Formula  Case  Functional  Remark  net charge on the reacting P atom from Bader analysis of the transition state [e]  net charge on the reacting Ga atom from Bader analysis of the transition state [e]
otherwise clean GaP(110)  reaction H* + H* → H2(g) (recombinative desorption) at two bonded surface atoms (Ga-H and P-H), 1.25 nm² cell  r2SCAN+rVV10  charges from the smooth valence density  -0.71  0.88